Calculations on monoclinic Ga<sub>2</sub>O<sub>3</sub>(100) covered by CdSnP<sub>2</sub>(100) with r2SCAN+rVV10 yield a work of separation per unit area of 0.0714 J/m², a shortest interatomic distance across the interface of 1.71 Å and an interface dipole Δ of 0.437 eV.
With r2SCAN+rVV10, we obtain for Ba<sub>2</sub>HfS<sub>4</sub>(001) covered by LaZn(110) (remark: this method failed a lab check: work of separation) a work of separation per unit area of 0.902 J/m².
Calculations on BL Zr<sub>5</sub>P<sub>2</sub>Te<sub>4</sub> with r2SCAN+rVV10 (remark: this method failed a lab check: work of separation) yield a separation energy per unit area of 0.385 J/m².
Calculations on Fm-3m Rh(110) on Pm-3n Nb3Te(110) with r2SCAN+rVV10 yield a work of separation per unit area of 6.30 J/m², a shortest interatomic distance across the interface of 2.51 Å and a work function difference (Rh minus Nb<sub>3</sub>Te) of 1.04 eV.
Calculations on P63/mmc Zn(0001) on Pm-3m ZrIr3(111) with r2SCAN+rVV10 yield a work of separation per unit area of 3.25 J/m², a shortest interatomic distance across the interface of 2.47 Å and a work function difference (Zn minus ZrIr<sub>3</sub>) of -0.477 eV.
Calculations on Cu(111) covered by TbTe(100), coincidence cell 2 with r2SCAN+rVV10 yield a work of separation per unit area of 1.75 J/m², a shortest interatomic distance across the interface of 2.71 Å and a work function difference (TbTe minus Cu) of -1.72 eV.
With r2SCAN+rVV10, we obtain for BeO(11-20) covered by cubic GaN(110) a work of separation per unit area of 0.748 J/m², a shortest interatomic distance across the interface of 1.61 Å and an interface dipole Δ of 0.0194 eV.
With r2SCAN+rVV10, we obtain for CaZn<sub>2</sub>P<sub>2</sub>(0001) covered by LiF(100) a work of separation per unit area of 0.362 J/m², a shortest interatomic distance across the interface of 2.32 Å and an interface dipole Δ of -1.16 eV.
Calculations on PbBrF(001) covered by Ti<sub>2</sub>O(10-10) with r2SCAN+rVV10 (remark: this method failed a lab check: work of separation) yield a work of separation per unit area of 1.65 J/m².
Calculations on Sb(0001) bonded to quartz-structured GeO<sub>2</sub>(0001) with r2SCAN+rVV10 (remark: this method failed a lab check: a work of adhesion's change between two substrates) yield an interface separation energy of 0.230 J/m², a work of adhesion (capped at twice the metal surface energy) of 0.225 J/m² and a contact angle θ of 105 deg.
Calculations on BaZnOS(010) covered by Nb(110) with r2SCAN+rVV10 (remark: this method failed a lab check: work of separation) yield a work of separation per unit area of 1.57 J/m².
Calculations on Pnma Pt3Ge2(001) on R-3m GeSb2Te4(0001) with r2SCAN+rVV10 (remark: this method failed a lab check: work of separation) yield a work of separation per unit area of 0.544 J/m².
Calculations on Mg<sub>2</sub>Ge(111) covered by Ag(111) with r2SCAN+rVV10 (remark: this method failed a lab check: work of separation) yield a work of separation per unit area of 1.25 J/m².
Calculations on AlTaO<sub>4</sub>(010) covered by LiGa(110) with r2SCAN+rVV10 (remark: this method failed a lab check: work of separation) yield a work of separation per unit area of 1.05 J/m².
Calculations on Cmcm ZrGe2(010) on P21/m HfS3(001) with r2SCAN+rVV10 (remark: this method failed a lab check: work of separation) yield a work of separation per unit area of 1.54 J/m².
With r2SCAN+rVV10, we obtain for BaSiO<sub>3</sub>(001) covered by ScPt(110), coincidence cell 2 (remark: this method failed a lab check: work of separation) a work of separation per unit area of 1.47 J/m².
Calculations on WS<sub>2</sub>(0001) covered by Ag(111) with r2SCAN+rVV10 (remark: this method failed a lab check: work of separation) yield a work of separation per unit area of 0.630 J/m².
With r2SCAN+rVV10, we obtain for ScAlO<sub>3</sub>(100) covered by BaSnO<sub>3</sub>(110) a work of separation per unit area of 2.18 J/m², a shortest interatomic distance across the interface of 1.79 Å and an interface dipole Δ of 0.139 eV.
With r2SCAN+rVV10, we obtain for TiN(100) covered by LaH<sub>2</sub>(111) a work of separation per unit area of 1.18 J/m², a shortest interatomic distance across the interface of 1.92 Å and a work function difference (LaH<sub>2</sub> minus TiN) of -0.254 eV.
Calculations on P-3m1 BaMg2P2(0001) on F-43m GaP(111)A, fit 3 with r2SCAN+rVV10 yield a work of separation per unit area of 1.21 J/m², a shortest interatomic distance across the interface of 2.56 Å and an interface dipole Δ of -0.945 eV.
Calculations on As<sub>2</sub>Se<sub>3</sub>(010) covered by PdTe(10-11) with r2SCAN+rVV10 (remark: this method failed a lab check: work of separation) yield a work of separation per unit area of 0.684 J/m².
Calculations on P-3m1 CaCd2As2(10-11) on Fm-3m PbS(100) with r2SCAN+rVV10 yield a work of separation per unit area of 0.741 J/m², a shortest interatomic distance across the interface of 2.64 Å and an interface dipole Δ of 0.234 eV.
With r2SCAN+rVV10, we obtain for R-3c TeO3(10-11) on P42/mnm ZnF2(100) a work of separation per unit area of 1.77 J/m², a shortest interatomic distance across the interface of 1.88 Å and an interface dipole Δ of 1.75 eV.
Calculations on CsO(013) covered by hexagonal CdS(10-10), coincidence cell 2 with r2SCAN+rVV10 yield a work of separation per unit area of 0.285 J/m², a shortest interatomic distance across the interface of 3.51 Å and an interface dipole Δ of 3.27 eV.
Calculations on ScGe<sub>2</sub>(010) covered by Pt(110), coincidence cell 2 with r2SCAN+rVV10 yield a work of separation per unit area of 4.86 J/m², a shortest interatomic distance across the interface of 2.44 Å and a work function difference (Pt minus ScGe<sub>2</sub>) of 2.57 eV.
Calculations on MoSe<sub>2</sub>(0001) covered by RbErO<sub>2</sub>(0001) with r2SCAN+rVV10 yield a work of separation per unit area of 0.328 J/m², a shortest interatomic distance across the interface of 3.73 Å and an interface dipole Δ of -2.92 eV.
With r2SCAN+rVV10, we obtain for F-43m AlP(110) on F-43m GaP(110) a work of separation per unit area of 2.22 J/m², a shortest interatomic distance across the interface of 2.35 Å and an interface dipole Δ of -0.150 eV.
With r2SCAN+rVV10, we obtain for CoAl(110) covered by Pt<sub>5</sub>Se<sub>4</sub>(001) a work of separation per unit area of 2.06 J/m², a shortest interatomic distance across the interface of 2.34 Å and a work function difference (Pt<sub>5</sub>Se<sub>4</sub> minus CoAl) of 0.331 eV.
Calculations on ZrSe<sub>2</sub>(0001) covered by CsS(010) with r2SCAN+rVV10 yield a work of separation per unit area of 0.334 J/m², a shortest interatomic distance across the interface of 3.18 Å and an interface dipole Δ of -1.55 eV.
With r2SCAN+rVV10, we obtain for NdN(100) covered by Cu(100) (remark: this method failed a lab check: work of separation) a work of separation per unit area of 1.75 J/m².
Calculations on cubic TaN(100) covered by ZrRh<sub>3</sub>(100) with r2SCAN+rVV10 yield a work of separation per unit area of 3.84 J/m², a shortest interatomic distance across the interface of 2.29 Å and a work function difference (ZrRh<sub>3</sub> minus TaN) of 1.68 eV.
With r2SCAN+rVV10, we obtain for Cu<sub>2</sub>ZnGeTe<sub>4</sub>(001) covered by Ba<sub>2</sub>In<sub>2</sub>O<sub>5</sub>(100) a work of separation per unit area of 1.94 J/m², a shortest interatomic distance across the interface of 1.71 Å and an interface dipole Δ of -1.18 eV.